Simulation summary

low quartz (silicon dioxide), Cuᵢ-B_Si pair, q = +1, point group C1 by HSE06 at r²SCAN's lattice → ⟨d(B–O)⟩ over 2 O neighbors of the defect B 1.399 Å